DD-r²SCAN gives P substituting for O in alpha-quartz SiO$_2$ [P3$_2$21] (μ$_{tot}$(q = +3) = 0 μB, μ$_{tot}$(q = +2) = 1 μB) (remark: it has rearranged away from the named sites; one charge is never the lowest (negative U); a lower electronic state was found; an unsure charge correction; one vibration describes it poorly; other motions may carry the capture; such barriers missed their lab check, and real ones can be far lower) a Marcus barrier for hole capture in charge state +2 of 0.00 eV.
DD-r²SCAN predicts that As on O's site in monoclinic HfO2 [P21/c] (on the O site with 3 Hf neighbours at a mean 2.08 Å, net spin 0 μB at charge +1 and 1 μB at charge 0) (remark: it has rearranged away from the named sites; a lower electronic state was found; one charge is never the lowest (negative U); such barriers missed their lab check, and real ones can be far lower) has a ΔE$_b$ for e⁻ capture (Marcus), initial charge state +1 of 0.08 eV.
HISS gives Pd on Ga's site in wurtzite GaN [P63mc] (net spin 3 μB at charge 0 and 2 μB at charge -1) (remark: such barriers missed their lab check, and real ones can be far lower) a ΔE$_b$ for e⁻ capture (Marcus), initial charge state 0 of 0.86 eV, an E$_b$,p (classical, CC diagram, q = -1 before capture) of 1.78 eV and a Marcus barrier for hole capture in charge state -1 of 1.36 eV.
HSE06 predicts that a vacant Si site in 4H-SiC (at a cubic (k) Si lattice site, total spin moment 2 μB in the -2 charge state and 1 μB in the -3 charge state) (remark: the carrier changes its orbital on the way; such barriers missed their lab check, and real ones can be far lower) has a ΔE$_b$ for e⁻ capture (Marcus), initial charge state -2 of 0.01 eV.
DD-r²SCAN gives a pair made of substitutional Pt and a H interstitial in Si-I (μ$_{tot}$(q = 0) = 1 μB, μ$_{tot}$(q = -1) = 0 μB) (remark: the spin is unsure; such barriers missed their lab check, and real ones can be far lower) a Marcus barrier for hole capture in charge state -1 of 0.61 eV.
r2SCAN gives Y substituting for Si in β-Si$_3$N$_4$ (μ$_{tot}$(q = +1) = 2 μB, μ$_{tot}$(q = 0) = 1 μB) (remark: it has rearranged away from the named sites; one charge would lose its carrier to a band; from an extrapolated curve; such barriers missed their lab check, and real ones can be far lower) a Marcus barrier for hole capture in charge state 0 of 0.21 eV.